First-principles data

1. ZnIr2Se4 (Fd-3m, No. 227), mobile electrons: HSE06 + SOC highest power factor over relaxation time (with a coefficient of at least 100 microvolt per K, 300 K) 13 ×10¹⁰ W/(m K² s)
2. Ag3Rh(PO4)2 (C2/m, No. 12), mobile electrons: HSE06 + SOC highest power factor over relaxation time (with a coefficient of at least 100 microvolt per K, 300 K) 3.1 ×10¹⁰ W/(m K² s)
3. SrTeO3 (P21/c), holes: HSE06 + SOC highest power factor over relaxation time (300 K) 15 ×10¹⁰ W/(m K² s), highest power factor over relaxation time (600 K) 19 ×10¹⁰ W/(m K² s), highest power factor over relaxation time (900 K) 18 ×10¹⁰ W/(m K² s)
4. Cs2PtC2 (P-3m1, No. 164), hole carriers: r²SCAN + SOC (remark: The undoped crystal's own electrons and holes change the coefficient by 10 μV/K or more up to 10¹⁸ per cm³ at 900 K, and the second set's often at heavier doping and lower temperature too. Those values hang on the gap, and on giving electrons and holes the same relaxation time. r2SCAN usually makes a gap too narrow. HSE06 gives these bands a gap of 1.53 eV) highest power factor over relaxation time (300 K) 57 ×10¹⁰ W/(m K² s), highest power factor over relaxation time (600 K) 79 ×10¹⁰ W/(m K² s), highest power factor over relaxation time (900 K) 96 ×10¹⁰ W/(m K² s)